## monoclinic Rb3YPu2Se6 (C2/m)
r2SCAN+rVV10 results
ΔEf: -1.90 eV atom⁻¹